Calculated properties

Formula; System; Method; Remark; Binding energy offset of the hafnium 4f7/2 photoemission peak from the substrate's own peak [eV]
clean monoclinic HfO₂(1̄11) surface; "surface Hf atom (bonded to 6 O, and to Cl of the adsorbate; 1.1 Å below the adsorbate-free surface's top heavy atom; one of 2 alike) beside intact adsorbed AlCl3, coverage 0.76 per nm²"; HSE06 ΔSCF on r²SCAN+rVV10 geometries; "its lab check passed, but had no case like this; less sure for a transition metal in a compound"; 0.22